DFT results

At the HSE06 on r²SCAN geometries level, an extra Y atom in organosilicate glass (SiCOH) with one methyl group to each Si (mean over cells' lowest sites) (remark: not checked against measurements; the glass is a bond-switching model) shows a transition level above valence band (+2/+1) of 1.78 eV and a transition level above valence band (+1/0) of 5.31 eV.

At the DD-RSH-CAM level, Se<sub>F</sub> in cubic CaF<sub>2</sub> (remark: an unsure finite-size correction; the carriers may be the host's own; a charge may not be stable; the host's gap may be too wide; this method missed its lab check) shows a transition level above valence band (+5/+3) of 4.21 eV and a transition level below conduction band (+5/+3) of 9.13 eV.

According to HSE06, Bi<sub>S</sub> in hawleyite (CdS) (remark: spin-orbit coupling matters here, and is left out; a charge may not be stable; an unsure finite-size correction; not checked against measurements) has a transition level above valence band (+5/+3) of 0.09 eV and a transition level below conduction band (+5/+3) of 2.01 eV.

According to r2SCAN, Ru<sub>Cd</sub> in zinc-blende CdTe [F-43m, cubic] (spin-polarized, total moment 3 μB at charge state +1 and 4 μB at charge state 0, not the lowest-energy structure but a metastable one at charge state +1) (remark: a lower electronic state was found; this method missed its lab check) has a transition level above valence band (+1/0) of 0.16 eV and a transition level below conduction band (+1/0) of 1.02 eV.